Computed values

B3BeLaRe (Cmmm) by DFT (r2SCAN) -> net magnetic moment 0.0 μB per atom
Ac3GeSe2 (Immm) by DFT (r2SCAN) -> net magnetic moment 0.0 μB per atom
CuGeNa3Si3 (Pmn21) by DFT (r2SCAN) -> net magnetic moment 0.0 μB per atom
NaS4W (P1) by r²SCAN+rVV10 -> net magnetic moment 0.0 μB per atom
MnO48W12Y11 (P2/m) by r²SCAN+U (remark: the magnetic order is undecided) -> net magnetic moment 0.1 μB per atom
Co3Hf (Pm-3m) by DFT (r2SCAN) -> net magnetic moment 0.7 μB per atom [measured: Co3Hf (C15, Fd-3m): saturation moment per atom 0.09 μB]
Be2CuN5P2 (C2221) by DFT (r2SCAN) -> net magnetic moment 0.0 μB per atom
RbSm2CuS4 (Cmcm) by r²SCAN+rVV10 (remark: 4f moments left out) -> net magnetic moment 0.0 μB per atom
orthorhombic tin(II) selenide (Pnma) by r²SCAN+rVV10 -> net magnetic moment 0.0 μB per atom
Al2B2Na2O7 (P-31c) by DFT (r2SCAN) -> net magnetic moment 0.0 μB per atom
LaTmO2Te (I4mm) by DFT (r2SCAN) (remark: 4f moments left out) -> net magnetic moment 0.0 μB per atom
FeTaO4 (iron orthotantalate) (I41md) by r²SCAN+U -> net magnetic moment 0.0 μB per atom
Cs2H6NaY (Fm-3m) by PBE0 -> net magnetic moment 0.0 μB per atom
Ca21HgSn6Te28 (R-3) by DFT (r2SCAN) -> net magnetic moment 0.0 μB per atom
AsGe2Hf2Te (P4mm) by DFT (r2SCAN) -> net magnetic moment 0.0 μB per atom
AgTaO3 (silver tantalate) (R-3c) by DFT-PBEsol -> net magnetic moment 0.0 μB per atom
HgO14Pb3Ru4 (Pmna) by DFT (r2SCAN) (remark: the magnetic order is undecided) -> net magnetic moment 0.0 μB per atom
ordered Sn0.125Ge0.625Si0.25 (I-4) by hybrid DFT (HSE06) -> net magnetic moment 0.0 μB per atom
K2PaTaO6 (Fm-3m) by DFT (r2SCAN) -> net magnetic moment 0.0 μB per atom
BiNa3Te3 (P213) by r²SCAN+rVV10 -> net magnetic moment 0.0 μB per atom
Ga2MgPt2 (P-3m1) by hybrid DFT (HSE06) -> net magnetic moment 0.0 μB per atom
RbHf2SbS6 (C2/m) by DFT (r2SCAN) -> net magnetic moment 0.0 μB per atom
P2Ru4Sc (P42/mnm) by DFT (r2SCAN) -> net magnetic moment 0.0 μB per atom
Al7K2P9Zn2 (Imm2) by r²SCAN+rVV10 -> net magnetic moment 0.0 μB per atom